Simulation summary

Ba$_2$HgS$_3$ (#62)
functional: r²SCAN
harmonic average of the effective mass of holes over crystal directions: 0.758 m_0

CdV$_2$O$_6$ (#38), constrained to the ZnV$_2$O$_6$ lattice
functional: HSE06
mean nearest-neighbour distance: 1.739 Å
average distance from the Cd site to its 5 nearest neighbors: 2.115 Å

Mn$_2$CoGe (#123), -3% (001) biaxial strain
functional: HSE12
remark: doubtful: it relaxed to a cell whose proportions differ from the given one's by over 8%
atomic volume: 14.7 A^3/atom

Co$_2$AuSn$_4$ (#166)
functional: LDA
density of electronic states g(E) within roughly 0.2 eV on either side of the Fermi level: 0.532 states/eV per atom